First-principles data

Calculations on tungsten phosphide (WP) [No. 187] with r2SCAN yield an unscreened Drude plasma energy of 6.00 eV, a minimum unscreened ħω_p over polarizations of 5.61 eV, a lowest plasmon frequency of 1.32 eV, an onset of interband transitions of 1.27 eV, an energy width of the transparent range above the plasmon of 0.00 eV and an opaque-surface solar absorptance α_sol of 49 %.
Calculations on Cu₅Au₆Ga [No. 71] with r2SCAN yield an unscreened Drude plasma energy of 7.93 eV, a negative of the ratio of the real to the imaginary part of the permittivity at 633 nm of 2.3, an opaque-surface solar absorptance α_sol of 20 %, a VLT (10 nm film) of 47 %, a hyperbolic window width of 0.00 eV and an interband ε_2 averaged over 800–2500 nm of 20.